{"formula": "Rb3ScCl6", "sg": "R-3, #148", "xc": "PET-OMat-S (machine-learned potential)", "bulk modulus [GPa]": 14}
{"formula": "SrLaCo", "sg": "Cmcm, #63", "xc": "MACE-MPA-0 (machine-learned potential)", "bulk modulus [GPa]": 11}
{"formula": "KRbTlI3", "sg": "C2/c, #15", "xc": "PET-MAD-S 1.6 (machine-learned potential)", "bulk modulus [GPa]": 12}
{"formula": "Au2HgPbTe4", "sg": "I-42m, #121", "xc": "PBEsol", "bulk modulus [GPa]": 48}
{"formula": "CaInSiH", "sg": "P3m1, #156", "xc": "HISS", "bulk modulus [GPa]": 49}
{"formula": "MoTe3S8", "sg": "R-3m", "xc": "rVV10", "bulk modulus [GPa]": 35}
{"formula": "HfMnCoGe", "sg": "F-43m", "xc": "PBEsol", "bulk modulus [GPa]": 208}
{"formula": "InAlSe2", "sg": "C2/m, #12", "xc": "PBEsol", "bulk modulus [GPa]": 23}
{"formula": "Fe4Al3Si", "sg": "P4/mmm", "xc": "PBEsol", "bulk modulus [GPa]": 206}
{"formula": "Mo3Ge4Si2", "sg": "C222", "xc": "PBEsol", "bulk modulus [GPa]": 193}
{"formula": "Ta2Ru3In", "sg": "P4/mmm, #123", "xc": "PET-MAD-S 1.6 (machine-learned potential)", "bulk modulus [GPa]": 172}
{"formula": "CaRu2O6", "sg": "P-31m, #162", "xc": "SevenNet-l3i5 (machine-learned potential)", "bulk modulus [GPa]": 89}
{"formula": "Zn4SSeTe2", "sg": "P3m1, #156", "xc": "MACE-MPA-0 (machine-learned potential)", "bulk modulus [GPa]": 48}
{"formula": "HgMg3Te2Se2", "sg": "Amm2, #38", "xc": "PBEsol", "bulk modulus [GPa]": 42}
{"formula": "HfV3P2", "sg": "I4mm, #107", "xc": "PBEsol", "bulk modulus [GPa]": 200}
{"formula": "TlIrTe2", "sg": "P-3m1, #164", "xc": "PBEsol", "bulk modulus [GPa]": 56}